Computed values

Calculations on an O vacancy with added Cl near the interface of amorphous Al2O3 on monolayer MoS2 (1.5 Å from interface 1 on the amorphous Al2O3 side) with HISS (remark: one site in one model; shallow levels aren't counted) yield an energetically favored charge state across the whole bandgap of monolayer (ML) MoS2 of 1 e.